Fr2USe4 (I4/mmm); r²SCAN+rVV10; francium electric field gradient (Vzz) 1.12 ×10²¹ V/m²; Fr quadrupolar asymmetry parameter ηQ 0.00
Ca4Pd4Sn3 (C2/c); r²SCAN; volume per atom 23.2 Å³/atom